{"compound": "Ga₆IrLa", "space_group": "P4/mmm", "method": "r2SCAN", "R(450 nm) [%]": 54, "R(550 nm) [%]": 53, "R(633 nm) [%]": 56, "R(650 nm) [%]": 57}
{"compound": "GaInAuCa", "space_group": "Cmc2₁", "method": "r2SCAN", "R(450 nm) [%]": 59, "R(550 nm) [%]": 57, "R(633 nm) [%]": 56, "R(650 nm) [%]": 56}
{"compound": "Al₅NiLa₃", "space_group": "P6̄2m", "method": "r2SCAN", "R(450 nm) [%]": 60, "R(550 nm) [%]": 57, "R(633 nm) [%]": 56, "R(650 nm) [%]": 56}
{"compound": "Bi₄Ag₂YLa", "space_group": "P4mm", "method": "r²SCAN+rVV10", "R(450 nm) [%]": 53, "R(550 nm) [%]": 51, "R(633 nm) [%]": 52, "R(650 nm) [%]": 51}
{"compound": "Cr2B", "space_group": "Pnma", "method": "r2SCAN", "R(450 nm) [%]": 54, "R(550 nm) [%]": 53, "R(633 nm) [%]": 54, "R(650 nm) [%]": 54}
{"compound": "Al₃CuScY₂Ge₂", "space_group": "Amm2", "method": "r2SCAN", "R(450 nm) [%]": 53, "R(550 nm) [%]": 52, "R(633 nm) [%]": 56, "R(650 nm) [%]": 57}
{"compound": "Ag₆ScY₅", "space_group": "Cmmm", "method": "r2SCAN", "R(450 nm) [%]": 35, "R(550 nm) [%]": 38, "R(633 nm) [%]": 52, "R(650 nm) [%]": 54}
{"compound": "Os₄TaTi₅", "space_group": "P4/mmm", "method": "r2SCAN", "R(450 nm) [%]": 60, "R(550 nm) [%]": 56, "R(633 nm) [%]": 53, "R(650 nm) [%]": 52}
{"compound": "TiNbMn2", "space_group": "Fm-3m", "method": "r2SCAN", "R(450 nm) [%]": 60, "R(550 nm) [%]": 59, "R(633 nm) [%]": 55, "R(650 nm) [%]": 54}
{"compound": "Sc5Ag4Au", "space_group": "P4/mmm", "method": "r2SCAN", "R(450 nm) [%]": 37, "R(550 nm) [%]": 30, "R(633 nm) [%]": 44, "R(650 nm) [%]": 47}
{"compound": "Ga₂In₂Sr", "space_group": "I4/mmm", "method": "r2SCAN", "R(450 nm) [%]": 65, "R(550 nm) [%]": 62, "R(633 nm) [%]": 60, "R(650 nm) [%]": 60}
{"compound": "ZnIrRhHf", "space_group": "F4̄3m", "method": "r2SCAN", "R(450 nm) [%]": 44, "R(550 nm) [%]": 42, "R(633 nm) [%]": 59, "R(650 nm) [%]": 60}
{"compound": "W₂Nb₅", "space_group": "I4/mmm", "method": "r2SCAN", "R(450 nm) [%]": 57, "R(550 nm) [%]": 58, "R(633 nm) [%]": 60, "R(650 nm) [%]": 60}
{"compound": "CuHoGe", "space_group": "P6₃mc", "method": "r2SCAN", "R(450 nm) [%]": 50, "R(550 nm) [%]": 62, "R(633 nm) [%]": 61, "R(650 nm) [%]": 61}
{"compound": "Ga₄CuPd", "space_group": "I4/mcm", "method": "r2SCAN", "R(450 nm) [%]": 59, "R(550 nm) [%]": 70, "R(633 nm) [%]": 72, "R(650 nm) [%]": 73}
{"compound": "Mg2Pt3Ga", "space_group": "R-3m", "method": "r2SCAN", "R(450 nm) [%]": 54, "R(550 nm) [%]": 61, "R(633 nm) [%]": 61, "R(650 nm) [%]": 62}